First-principles data

We ran r2SCAN+rVV10 on wurtzite ZnO alloyed with Cd at 25% of the cation sites (zero stress, one Zn₃₆Cd₁₂O₄₈ special quasirandom structure (SQS)) (remark: the same calculation in HSE06 missed its lab check) and found that its calculated bandgap (counting any defect levels) is 0.8 eV. When Gd- and Ta-codoped o-ZrO₂ (Pca2₁), Gd at 6.25% and Ta at 6.25% of the cation sublattice (zero external stress, single Zr₂₈Gd₂Ta₂O₆₄ SQS cell, concerted ferroelectric switching by O migration across the cation layers via Pbcm) is calculated with HSE06 on r2SCAN+rVV10 geometries (remark: 4f levels left out), the calculated bandgap (at the transition state) is 5.2 eV. We ran rev-vdW-DF2 on a 4-layer stack of BN in Ab Bc Ca Bc stacking (atomic planes listed from the bottom, A/B/C for anions and a/b/c for cations) (remark: not checked against measurements) and found that its calculated bandgap is 4.1 eV. We ran DFT-HSE06 on (Ca, Zr)-codoped w-Al₀.₇₅Sc₀.₂₅N with Ca on 4.17% and Zr on 4.17% of cation sites (zero stress, one Al₃₂Sc₁₂Zr₂Ca₂N₄₈ special quasirandom structure (SQS)) (remark: this method missed its lab check) and found that its calculated bandgap (counting any defect levels) is 4.2 eV. We ran HSE06 on r2SCAN+rVV10 geometries on rock-salt AlN doped with 33.3 at.% In (cation basis) (zero stress, one Al₃₂In₁₆N₄₈ special quasirandom structure (SQS)) (remark: this method missed its lab check) and found that its calculated bandgap (counting any defect levels) is 3.8 eV. When Ti-doped m-ZrO₂ (P21/c), 12.5 cat% Ti (coherent with the (111) plane of the polar phase at -2% biaxial strain, in its own most stable orientation, one SQS supercell (Zr₂₈Ti₄O₆₄)) is calculated with HSE06 on r2SCAN+rVV10 geometries (remark: not checked against measurements; the monoclinic phase is strongly distorted), the calculated bandgap (counting any defect levels) is 4.9 eV. We ran DFT-PBEsol on antipolar orthorhombic (Pbca) ZrO2 with Y on 6.25% of the cation sites and Ta on 6.25% of the cation sites (clamped to the polar phase's (001) plane at +2% biaxial strain, in its own lowest orientation, one quasi-random Zr28Y2Ta2O64 cell) (remark: not checked against measurements) and found that its calculated bandgap (counting any defect levels) is 3.5 eV. We ran DFT-PBEsol on the nonpolar orthorhombic Pbcn polymorph of HfO₂ at an Ca cation fraction of 3.12% and a compensating O-vacancy site fraction of 1.56% (coherent with the (001) plane of the polar phase at -3% biaxial strain, in its own most stable orientation, one SQS supercell (Hf₃₁CaO₆₃)) (remark: not checked against measurements) and found that its calculated bandgap (counting any defect levels) is 3.7 eV. When wurtzite GaN with Be on 12.5% of the cation sites and compensating vacancies on 4.17% of the N sites (stress-free, one quasi-random Ga42Be6N46 cell, lowest unconstrained path found for polarization reversal in 48 formula units) is calculated with HSE06 on r2SCAN+rVV10 geometries, the calculated bandgap (at the transition state) is 2.5 eV. When orthorhombic Pca2_1 Hf₀.₅Zr₀.₅O₂ with Gd and Ti on 6.25% and 3.12% of the cation sites and compensating V_O on 1.56% of the O sites (zero stress, one Zr₁₅Hf₁₄Gd₂TiO₆₃ special quasirandom structure (SQS)) is calculated with HSE06 on r2SCAN+rVV10 geometries (remark: not checked against measurements; 4f levels left out), the calculated bandgap (counting any defect levels) is 4.4 eV. We ran DFT (LDA) on GaN in the NaCl (B1) structure with 18.8% zirconium on the metal sites and compensating metal vacancies on 6.25% of them (zero stress, one Ga₃₆Zr₉N₄₈ special quasirandom structure (SQS)) (remark: the same calculation in HSE06 missed its lab check) and found that its calculated bandgap (counting any defect levels) is 1.8 eV. When Ba:HfO₂ in the antipolar Pbca phase, 3.12 cation% Ba, with compensating V_O on 1.56% of O sites (coherent with the (001) plane of the polar phase at 0% biaxial strain, in its own most stable orientation, one SQS supercell (Hf₃₁BaO₆₃)) is calculated with DFT (LDA) (remark: not checked against measurements), the calculated bandgap (counting any defect levels) is 4.1 eV. We ran HSE06 on r2SCAN+rVV10 geometries on TiO₂:Al,F (rutile, 1 Al_Ti + 1 F_O in 8 f.u.) (lowest-energy configuration found, relaxed to zero stress, space group Cm) (remark: not checked against measurements) and found that its calculated bandgap is 3.6 eV. When anatase TiO2 ((100) film at -0.5% biaxial strain, space group Imma) is calculated with r2SCAN+rVV10 (remark: not checked against measurements), the calculated bandgap is 2.5 eV. We ran r2SCAN+rVV10 on 2L ZrSe₂ with parallel AbC BcA stacking (atomic planes listed from the bottom, A/B/C for anions and a/b/c for cations) (remark: not checked against measurements) and found that its calculated bandgap is 0.7 eV. When wurtzite Al₀.₆₇Sc₀.₃₃N alloyed with La at 4.17% of the cation sites (zero stress, one Al₃₀Sc₁₆La₂N₄₈ special quasirandom structure (SQS)) is calculated with HSE06 on r2SCAN+rVV10 geometries (remark: this method missed its lab check), the calculated bandgap (counting any defect levels) is 4.1 eV.